DFT results

According to hybrid DFT (HSE06), the V_Si-V_Si complex in diamond cubic Si (spin magnetic moments of 1 and 0 μB in charge states +1 and 0, respectively) (remark: may be a broken-symmetry spin state; such values missed their lab check) has a relaxation energy (charge +1, from the geometry of charge 0) of 0.08 eV, a Huang Rhys factor (charge +1, from the geometry of charge 0) of 4.6, an effective phonon energy (charge +1, along the +1/0 configuration coordinate) of 18 meV, a relaxation energy (charge 0, from the geometry of charge +1) of 0.14 eV, a Huang Rhys factor (charge 0, from the geometry of charge +1) of 6.5 and an effective phonon energy (charge 0, along the +1/0 configuration coordinate) of 21 meV. At the hybrid DFT (HSE06) level, As on N's site in beta-Si3N4 (P63/m) (on the N site with 3 Si neighbours at a mean 1.74 Å, net spin 0 μB at charge 0 and 1 μB at charge -1) (remark: one charge is never the lowest (negative U); such values missed their lab check) shows a relaxation energy (charge 0, from the geometry of charge -1) of 1.87 eV, a Huang Rhys factor (charge 0, from the geometry of charge -1) of 39, an effective phonon energy (charge 0, along the 0/-1 configuration coordinate) of 44 meV, an effective phonon energy (charge -1, along the 0/-1 configuration coordinate) of 45 meV and an emission width at 0 K (hole capture at charge -1) of 0.74 eV. At the HISS level, interstitial Mo in wurtzite GaN (P63mc) (net spin 3 μB at charge +3 and 2 μB at charge +2) (remark: such values missed their lab check) shows a relaxation energy (charge +3, from the geometry of charge +2) of 0.78 eV, a Huang Rhys factor (charge +3, from the geometry of charge +2) of 22, an effective phonon energy (charge +3, along the +3/+2 configuration coordinate) of 31 meV, a relaxation energy (charge +2, from the geometry of charge +3) of 0.76 eV, a Huang Rhys factor (charge +2, from the geometry of charge +3) of 22 and an effective phonon energy (charge +2, along the +3/+2 configuration coordinate) of 31 meV. At the HISS level, the point defect V_Si in alpha-quartz SiO2 (P3_221, no. 154) (total magnetic moment 1 μB for q = -3 and 0 μB for q = -4, metastable configuration at q = -4) (remark: an unsure charge correction; from an extrapolated curve; such values missed their lab check) shows a relaxation energy (charge -3, from the geometry of charge -4) of 2.49 eV.